| compound | symmetry | case | functional | remark | result |
|---|---|---|---|---|---|
| tetragonal PdNiIn intermetallic | No. 129 | constrained to the PdNiGe lattice | PBEsol | without LO-TO splitting | highest optical phonon frequency at Γ 301 cm⁻¹ |
| monoclinic Sc<sub>4</sub>GeO<sub>8</sub> | No. 12 | - | MACE-MPA-0 (machine-learned potential) | - | average volume per atom 12.3 Å³/atom |
| hexagonal NbMoS<sub>2</sub>Se<sub>2</sub> | No. 187 | - | rSCAN | doubtful: it includes the strain energy of another functional's geometry | formation energy -0.99 eV atom⁻¹ |
| tetragonal TiNb<sub>2</sub>Mn<sub>3</sub> intermetallic | No. 123 | uniaxial [100] strain of +0.5% | r²SCAN | - | min. optical phonon freq. at Γ (imag. as negative) 100.7 cm⁻¹ |
| trigonal CsNaAsH | No. 156 | - | AK13 | - | average electronic part of the relative permittivity 3.409; long-wavelength index of refraction (isotropic average) 1.847 |
| SrGeO2 | Pmmn | - | PBEsol | - | average volume per atom 18.9 Å³/atom |
| L11-ordered AuCu | - | - | optPBE-vdW | - | basal-plane ρλ 8.068 10⁻¹⁶ Ω m²; bulk resistivity × MFP, c direction 8.710 10⁻¹⁶ Ω m² |
| monoclinic VCrTi<sub>2</sub>Ta<sub>2</sub>C<sub>6</sub> | No. 5 | - | PBEsol | doubtful: it relaxed to a cell whose proportions differ from the given one's by over 8% | calculated E<sub>gap</sub> 0.00 eV |
| tetragonal La<sub>2</sub>YInN (lanthanum yttrium indium nitride) | No. 123 | - | HSE06 | doubtful: it includes the strain energy of another functional's geometry | formation energy -1.02 eV atom⁻¹ |
| tetragonal MnTlSn intermetallic | No. 107 | - | HSE06 | doubtful: it relaxed to a cell whose proportions differ from the given one's by over 8% | average volume per atom 24.7 Å³/atom |
| In3Al2AsSb4 | R3m | -0.5% biaxial strain in the (0001) plane | r²SCAN | - | average volume per atom 31.2 Å³/atom |
| tetragonal Sc<sub>3</sub>YAlN<sub>5</sub> (scandium yttrium aluminum nitride) | No. 107 | - | r²SCAN | without LO-TO splitting | highest optical phonon frequency at Γ 818 cm⁻¹ |
| monoclinic Sr<sub>3</sub>Ca<sub>3</sub>GeO<sub>8</sub> | No. 12 | +1.5% equibiaxial strain in (001) | r²SCAN | - | static dielectric constant 16.7 |
| ZrSiC2 | Pmn21 | - | r²SCAN | - | formation energy -0.30 eV atom⁻¹ |
| tetragonal MgPt<sub>6</sub>Si (magnesium platinum silicide) | No. 123 | - | OFR2 | - | average volume per atom 14.7 Å³/atom |
| monoclinic CdHgZnSe<sub>3</sub> (cadmium mercury zinc selenide) | No. 9 | - | Stillinger-Weber (force field) | - | speed of sound (shear waves, polycrystal) 1.969 km/s; Debye temperature from elastic wave velocities 220.9 K |